At the DFT (LDA) level, Al3B3N3Sb2P [P-62m] (remark: doubtful: it includes the strain energy of another functional's geometry) shows an energy of mixing from AlBNP and AlBNSb in the P-6m2 structure of -44.90 meV/atom.